{"compound": "LaRuSn", "space_group": "C2/m", "method": "r2SCAN meta-GGA", "mean atomic volume [Å³ per atom]": 24.1}